{"compound": "an O vacancy near the interface of amorphous La2O3 on amorphous SiO2", "system": "1.6 Å into the amorphous SiO2 from interface 1", "method": "TASK", "remark": "one site in one model; a metastable level in HSE06; a nearby site is lower; a lower state of another sort isn't counted; the same calculation in HSE06 missed its lab check", "thermodynamic charge-state transition energy (+1/0) measured from the valence band top of amorphous La2O3 [eV]": 0.32}